Calculated properties

| compound | space group | theory | formation energy [eV/atom] |
|---|---|---|---|
| InAg4Ba2Si3 | P-4m2, No. 115 | AM05 | -0.25 |
| Zn2Hg5Se3Te4 | R3m, No. 160 | r²SCAN | -0.31 |
| BiTlSeTe | P-6m2 | BEEF-vdW | -0.39 |
| Eu4GeSTe4 | I4mm, No. 107 | SevenNet-0 (machine-learned potential) | -1.41 |